Calculated properties

monoclinic In<sub>4</sub>Ag<sub>7</sub>AuBi<sub>2</sub>Sb<sub>2</sub> (Cm, no. 8)
functional: PET-OMAD-S (machine-learned potential)
Voigt–Reuss–Hill shear modulus: 14.45 GPa
isotropic Young's modulus in the Voigt–Reuss–Hill (VRH) scheme: 40.48 GPa
max. Γ phonon freq. (computed cell): 146.8 cm-1
polycrystalline Poisson's ratio ν (Hill average): 0.401
polycrystalline longitudinal sound velocity: 2.958 km s⁻¹
shear sound speed (polycrystalline): 1.202 km s⁻¹

Mg4AgIn5 (P4/mmm)
functional: PET-MAD-S 1.6 (machine-learned potential)
Voigt–Reuss–Hill shear modulus: 15.30 GPa
isotropic Young's modulus in the Voigt–Reuss–Hill (VRH) scheme: 41.50 GPa
C11: 76.74 GPa
C12: 33.77 GPa
C13: 34.69 GPa
C33: 74.43 GPa

tetragonal Mn<sub>3</sub>Co<sub>5</sub>Ni<sub>2</sub> (P4mm, no. 99)
functional: PET-OMat-S (machine-learned potential)
remark: not the ground state
Voigt–Reuss–Hill shear modulus: 94.96 GPa
isotropic Young's modulus in the Voigt–Reuss–Hill (VRH) scheme: 217.3 GPa
C11: 236.5 GPa
C12: -29.84 GPa
C13: 79.35 GPa
C33: 206.3 GPa

orthorhombic La<sub>3</sub>AuAg<sub>3</sub> (Imm2, no. 44)
functional: MACE-MPA-0 (machine-learned potential)
Voigt–Reuss–Hill shear modulus: 12.23 GPa
isotropic Young's modulus in the Voigt–Reuss–Hill (VRH) scheme: 33.81 GPa
polycrystalline Poisson's ratio ν (Hill average): 0.382
polycrystalline longitudinal sound velocity: 2.802 km s⁻¹
shear sound speed (polycrystalline): 1.224 km s⁻¹
Debye characteristic temperature from elastic data: 136.8 K

Li2RaSnSe4 (I-42m)
functional: PET-MAD-S 1.6 (machine-learned potential)
Voigt–Reuss–Hill shear modulus: 14.34 GPa
isotropic Young's modulus in the Voigt–Reuss–Hill (VRH) scheme: 38.08 GPa
C11: 57.10 GPa
C12: 26.99 GPa
C13: 28.90 GPa
C33: 48.55 GPa

Pd3Cu7 (C2/m)
functional: MACE-MPA-0 (machine-learned potential)
Voigt–Reuss–Hill shear modulus: 53.46 GPa
isotropic Young's modulus in the Voigt–Reuss–Hill (VRH) scheme: 142.5 GPa
polycrystalline Poisson's ratio ν (Hill average): 0.333
polycrystalline longitudinal sound velocity: 4.691 km s⁻¹
shear sound speed (polycrystalline): 2.350 km s⁻¹
Debye characteristic temperature from elastic data: 332.8 K

monoclinic ordered Zn<sub>0.25</sub>Hg<sub>0.75</sub>Se (Cm, no. 8)
functional: Stillinger-Weber (force field)
Voigt–Reuss–Hill shear modulus: 21.09 GPa
isotropic Young's modulus in the Voigt–Reuss–Hill (VRH) scheme: 56.16 GPa
max. Γ phonon freq. (computed cell): 299.6 cm-1
formation energy referenced to the P63mc phases of ZnSe and HgSe: 12.54 meV atom⁻¹
polycrystalline Poisson's ratio ν (Hill average): 0.332
polycrystalline longitudinal sound velocity: 3.311 km s⁻¹

orthorhombic BeZnS<sub>2</sub> (Pmn2<sub>1</sub>, no. 31)
functional: DFT (PBEsol)
Voigt–Reuss–Hill shear modulus: 46.99 GPa
isotropic Young's modulus in the Voigt–Reuss–Hill (VRH) scheme: 119.4 GPa
polycrystalline Poisson's ratio ν (Hill average): 0.270
polycrystalline longitudinal sound velocity: 6.554 km s⁻¹
shear sound speed (polycrystalline): 3.678 km s⁻¹

tetragonal Cd<sub>4</sub>SnS<sub>5</sub> (I4/mmm, no. 139)
functional: MACE-MPA-0 (machine-learned potential)
Voigt–Reuss–Hill shear modulus: 26.54 GPa
isotropic Young's modulus in the Voigt–Reuss–Hill (VRH) scheme: 69.99 GPa
C11: 98.02 GPa
C12: 49.30 GPa
C13: 45.22 GPa
C33: 102.5 GPa

NaHClBr (Cm)
functional: PET-OMAD-S (machine-learned potential)
Voigt–Reuss–Hill shear modulus: 2.29 GPa
isotropic Young's modulus in the Voigt–Reuss–Hill (VRH) scheme: 6.48 GPa
polycrystalline Poisson's ratio ν (Hill average): 0.415
polycrystalline longitudinal sound velocity: 2.644 km s⁻¹
shear sound speed (polycrystalline): 1.009 km s⁻¹
Debye characteristic temperature from elastic data: 115.5 K

orthorhombic W<sub>5</sub>Ag (Cmmm, no. 65)
functional: EAM (force field)
Voigt–Reuss–Hill shear modulus: 124.2 GPa
isotropic Young's modulus in the Voigt–Reuss–Hill (VRH) scheme: 320.6 GPa
polycrystalline Poisson's ratio ν (Hill average): 0.290
polycrystalline longitudinal sound velocity: 4.931 km s⁻¹
shear sound speed (polycrystalline): 2.681 km s⁻¹
Debye characteristic temperature from elastic data: 350.1 K

orthorhombic Ir<sub>6</sub>Zn<sub>3</sub>Al<sub>2</sub>Ga (Cmmm, no. 65)
functional: SevenNet-0 (machine-learned potential)
Voigt–Reuss–Hill shear modulus: 35.19 GPa
isotropic Young's modulus in the Voigt–Reuss–Hill (VRH) scheme: 100.5 GPa
max. Γ phonon freq. (computed cell): 314.5 cm-1
formation energy referenced to the P4/mmm phases of Ir<sub>2</sub>ZnAl and Ir<sub>2</sub>ZnGa: 3.322 meV atom⁻¹
polycrystalline Poisson's ratio ν (Hill average): 0.428
polycrystalline longitudinal sound velocity: 4.408 km s⁻¹